Within MACE-MPA-0 (machine-learned potential), barium lanthanum titanium oxide (BaLaTi₂O₅) (No. 123) is found to have an elastic constant C44 of 63.55 GPa, a Poisson's ratio (Hill) of 0.289, an isotropic aggregate VP of 6.450 km s⁻¹, a polycrystalline shear wave velocity of 3.513 km s⁻¹ and a Debye temperature derived from elastic moduli of 486.8 K.